Simulation summary

According to TASK, Cu_i near the a-Al₂O₃/a-InGa₃Zn₂O₈ interface (1.0 Å into the amorphous InGa3Zn2O8 from interface 2, bonded to 4 O at charge +3, bonded to 2 O at charge +1) (remark: one site in one model; includes a wider rearrangement of the stack; the defect moves or rebonds away from this site; not converged with the cell's size) has a transition level above valence band of amorphous InGa3Zn2O8 (+2/+1) of 1.60 eV.

According to DFT-HSE06, nitrogen on the oxygen site with added hydrogen near the interface of a-HfO₂ on a-InGa₃Zn₂O₈ (0.6 Å into the amorphous InGa3Zn2O8 from interface 1) (remark: one site in one model; a metastable level; the passivant doesn't stay bonded at the defect; this method missed its lab check) has a transition level above valence band of amorphous InGa3Zn2O8 (+1/0) of 1.33 eV.